Calculated properties

Crystal & Space group & Case & Theory & Result \\
\hline
CaLaAuSe3 & P21/m & 197Au Mössbauer spectrum & r²SCAN+rVV10 & quadrupole splitting (Au) 2.46 mm/s; field gradient Vzz (Au) 23.1 ×10²¹ V/m²; field gradient's asymmetry (Au) 0.14 \\
filled skutterudite BaIr4As12 & - & Mössbauer signal from 193Ir nuclei & r²SCAN & quadrupole splitting (Ir) -0.17 mm/s; field gradient Vzz (Ir) -1.08 ×10²¹ V/m²; field gradient's asymmetry (Ir) 0.00 \\
Pd3AgAu4 & I4/mmm & Mössbauer signal from 197Au nuclei & r²SCAN & quadrupole splitting (Au) -0.36 mm/s; field gradient Vzz (Au) -3.04 ×10²¹ V/m²; field gradient's asymmetry (Au) 0.89 \\
La6Ni2Ir & P21/c & Mössbauer signal from 193Ir nuclei & r²SCAN & quadrupole splitting (Ir) 1.80 mm/s; field gradient Vzz (Ir) 11.2 ×10²¹ V/m²; field gradient's asymmetry (Ir) 0.49 \\
Hf4IrAg & P4/mmm & Mössbauer signal from 193Ir nuclei & r²SCAN & quadrupole splitting (Ir) -1.82 mm/s; field gradient Vzz (Ir) -11.8 ×10²¹ V/m²; field gradient's asymmetry (Ir) 0.00 \\
Mg5Ir & C2/m & Mössbauer signal from 193Ir nuclei & r²SCAN & quadrupole splitting (Ir) 1.09 mm/s; field gradient Vzz (Ir) 6.53 ×10²¹ V/m²; field gradient's asymmetry (Ir) 0.70 \\
BaIrCuZn & R3m & Mössbauer signal from 193Ir nuclei & r²SCAN & quadrupole splitting (Ir) 3.83 mm/s; field gradient Vzz (Ir) 24.8 ×10²¹ V/m²; field gradient's asymmetry (Ir) 0.00 \\
Ni8IrPt2 & P-1 & Mössbauer signal from 193Ir nuclei & r²SCAN & quadrupole splitting (Ir) 1.00 mm/s; field gradient Vzz (Ir) 5.62 ×10²¹ V/m²; field gradient's asymmetry (Ir) 0.99 \\
Au2GaBr6 & C2/c & Mössbauer signal from 197Au nuclei & r²SCAN+rVV10 & quadrupole splitting (Au) -2.03 mm/s; field gradient Vzz (Au) -18.9 ×10²¹ V/m²; field gradient's asymmetry (Au) 0.25 \\
Sc2AuAs & Cmcm & Mössbauer signal from 197Au nuclei & r²SCAN & quadrupole splitting (Au) -3.95 mm/s; field gradient Vzz (Au) -36.9 ×10²¹ V/m²; field gradient's asymmetry (Au) 0.23 \\
YAu4 & I4/m & Mössbauer signal from 197Au nuclei & r²SCAN & quadrupole splitting (Au) -0.91 mm/s; field gradient Vzz (Au) -8.18 ×10²¹ V/m²; field gradient's asymmetry (Au) 0.53 \\
Ta2IrPd6 & C2/m & Mössbauer signal from 193Ir nuclei & r²SCAN & quadrupole splitting (Ir) -2.68 mm/s; field gradient Vzz (Ir) -17.0 ×10²¹ V/m²; field gradient's asymmetry (Ir) 0.37 \\
IrPdB & Fdd2 & Mössbauer signal from 193Ir nuclei & r²SCAN & quadrupole splitting (Ir) 1.89 mm/s; field gradient Vzz (Ir) 11.4 ×10²¹ V/m²; field gradient's asymmetry (Ir) 0.66 \\
LaFeIrO6 & P312 & Mössbauer signal from 193Ir nuclei & r²SCAN & quadrupole splitting (Ir) -0.06 mm/s; field gradient Vzz (Ir) -0.39 ×10²¹ V/m²; field gradient's asymmetry (Ir) 0.00 \\
Ni14RhAu & Amm2 & Mössbauer signal from 197Au nuclei & r²SCAN & quadrupole splitting (Au) -0.96 mm/s; field gradient Vzz (Au) -8.81 ×10²¹ V/m²; field gradient's asymmetry (Au) 0.43 \\
Pb2AuBr6 & P21/c & Mössbauer signal from 197Au nuclei & r²SCAN+rVV10 & quadrupole splitting (Au) -0.50 mm/s; field gradient Vzz (Au) -4.41 ×10²¹ V/m²; field gradient's asymmetry (Au) 0.64 \\
La2AuGa3 & Pmm2 & Mössbauer signal from 197Au nuclei & r²SCAN & quadrupole splitting (Au) 4.52 mm/s; field gradient Vzz (Au) 42.0 ×10²¹ V/m²; field gradient's asymmetry (Au) 0.29 \\
La2Ni4IrSb3 & P-4m2 & Mössbauer signal from 193Ir nuclei & r²SCAN & quadrupole splitting (Ir) 1.23 mm/s; field gradient Vzz (Ir) 7.96 ×10²¹ V/m²; field gradient's asymmetry (Ir) 0.00 \\
Pd2PtAu & R-3m & Mössbauer signal from 197Au nuclei & r²SCAN & quadrupole splitting (Au) 0.14 mm/s; field gradient Vzz (Au) 1.33 ×10²¹ V/m²; field gradient's asymmetry (Au) 0.00 \\
MgAu2Zn4 & P42/mnm & Mössbauer signal from 197Au nuclei & r²SCAN & quadrupole splitting (Au) 2.84 mm/s; field gradient Vzz (Au) 26.7 ×10²¹ V/m²; field gradient's asymmetry (Au) 0.06 \\
YAuZn & P63/mmc & Mössbauer signal from 197Au nuclei & r²SCAN & quadrupole splitting (Au) 4.59 mm/s; field gradient Vzz (Au) 43.3 ×10²¹ V/m²; field gradient's asymmetry (Au) 0.00 \\
Ni3IrGe4 & Pm & Mössbauer signal from 193Ir nuclei & r²SCAN & quadrupole splitting (Ir) 2.03 mm/s; field gradient Vzz (Ir) 12.8 ×10²¹ V/m²; field gradient's asymmetry (Ir) 0.45 \\
NbNi2Ir & Pmmn & Mössbauer signal from 193Ir nuclei & r²SCAN & quadrupole splitting (Ir) 2.57 mm/s; field gradient Vzz (Ir) 16.4 ×10²¹ V/m²; field gradient's asymmetry (Ir) 0.28 \\
La6Ir2Pt & P-31m & Mössbauer signal from 193Ir nuclei & r²SCAN & quadrupole splitting (Ir) -0.44 mm/s; field gradient Vzz (Ir) -2.82 ×10²¹ V/m²; field gradient's asymmetry (Ir) 0.00 \\
Ca4AuGa & C2/c & 197Au Mössbauer spectrum & r²SCAN & quadrupole splitting (Au) 1.94 mm/s; field gradient Vzz (Au) 18.2 ×10²¹ V/m²; field gradient's asymmetry (Au) 0.17 \\
Ti6Ir2N & C2/m & 193Ir Mössbauer spectrum & r²SCAN & quadrupole splitting (Ir) 1.44 mm/s; field gradient Vzz (Ir) 8.71 ×10²¹ V/m²; field gradient's asymmetry (Ir) 0.67 \\
La6AuAs5 & C2/m & 197Au Mössbauer spectrum & r²SCAN+rVV10 & quadrupole splitting (Au) -0.44 mm/s; field gradient Vzz (Au) -3.84 ×10²¹ V/m²; field gradient's asymmetry (Au) 0.72 \\
Y2NiIrAl & Imm2 & Mössbauer signal from 193Ir nuclei & r²SCAN & quadrupole splitting (Ir) -4.94 mm/s; field gradient Vzz (Ir) -28.6 ×10²¹ V/m²; field gradient's asymmetry (Ir) 0.88 \\
Ca2AuP & P21/m & Mössbauer signal from 197Au nuclei & r²SCAN & quadrupole splitting (Au) 3.49 mm/s; field gradient Vzz (Au) 31.9 ×10²¹ V/m²; field gradient's asymmetry (Au) 0.44 \\
Mg3AgAu & Pm-3m & Mössbauer signal from 197Au nuclei & r²SCAN & quadrupole splitting (Au) -0.78 mm/s; field gradient Vzz (Au) -7.33 ×10²¹ V/m²; field gradient's asymmetry (Au) 0.00 \\
IrGe2 & C2/m & 193Ir Mössbauer spectrum & r²SCAN & quadrupole splitting (Ir) 2.07 mm/s; field gradient Vzz (Ir) 13.2 ×10²¹ V/m²; field gradient's asymmetry (Ir) 0.35 \\
NaCdIrCl6 & P-31c & 193Ir Mössbauer spectrum & r²SCAN+rVV10 & quadrupole splitting (Ir) -0.02 mm/s; field gradient Vzz (Ir) -0.16 ×10²¹ V/m²; field gradient's asymmetry (Ir) 0.00 \\